formula, symmetry, system, method, remark, computed bandgap energy [eV]
CCl2F2, "Fdd2, #43", -, B1WC, -, 7.48
Ca3CoO, "Pm-3m, #221", spins 120° spiral, HISS, -, 0.00
Cd2TaN3, "C2/m, #12", -, DFT-PBEsol, -, 1.13
Y2Cu2Ga, "Cmmm, #65", -, AM05, -, 0.00
H4CrNBr3, P63, -, DFT (r2SCAN), -, 0.00
IrRhZnAl, "P-43m, #215", -, AM05, -, 0.00
WTiS2Se2, "P-6m2, #187", -1.2% biaxial strain in the (0001) plane, GFN1-xTB (tight binding), doubtful: it relaxed to a cell whose proportions differ from the given one's by over 8%, 0.00
Ti2Se3Te, P3m1, -, hybrid DFT (HSE06), -, 0.34
ordered Mg0.4Cd0.4Hg0.2Te, "Cm, #8", -, hybrid DFT (HSE06), -, 1.75
Fe6Ga2N, "P4/mmm, #123", -, DFT (r2SCAN), -, 0.00
ordered Sc2S0.5Se2.5, "C2/m, #12", +0.8% uniaxial strain along [100], N12, -, 0.00
Mg5Co6Al, "Immm, #71", -, hybrid DFT (HSE06), doubtful: the cell isn't fully relaxed, 0.00
ordered Rb1.5K0.5CuAs, "Pm, #6", -, hybrid DFT (HSE06), -, 1.68
C16H4Cl4N4, "P-1, #2", -, PBE0, -, 2.96
Cr4C3O, "Cmmm, #65", -, DFT (r2SCAN), -, 0.00
AgCeCu2, "P63/mmc, #194", -, DFT (r2SCAN), -, 0.00